DFT results

Compound & Space group & System & Method & Remark & Result \\
\hline
Ag$_5$Cd & C2/m & - & r2SCAN & - & theoretical band gap 0.00 eV \\
SbSiTe3 & R-3 & 2D sheet, 4-layer & HSE12s & - & VBM depth below vacuum 4.99 eV \\
TiSnTaS$_6$ & Cm & - & HSE06+D3(BJ) & - & theoretical band gap 0.00 eV \\
yttrium triiodide & R-3 & 2D sheet, 1 layer thick & HSE06+D3 & - & average distance from each atom to its closest neighbor 3.028 Å; thickness excluding van der Waals radii 3.513 Å; unit cell dimension a 7.612 Å \\
In$_2$GaSe$_3$ & C2/m & neutral Ga vacancy (VGa), 36-site supercell, all Δμ = 0 relative to the elemental phases & rVV10 & - & E$_f$ 2.94 eV \\
Hf$_2$Sn(0 0 1) surface & I4/mmm & 19.2 Å thick film & mBEEF & - & electron work function 3.90 eV \\
Pd$_2$Al(0 0 1) surface & Pnma & 15.6 Å thick film & MEAM (force field) & - & surface formation energy 1.67 J m⁻² \\
Ga$_3$Al$_4$P$_4$As$_3$ & R3m & Sb incorporated on the P sublattice (SbP) (site 2 of 4), substitution level 1/12 & HSE06 & doubtful: it includes the strain energy of another functional's geometry & substitutional energy 0.90 eV \\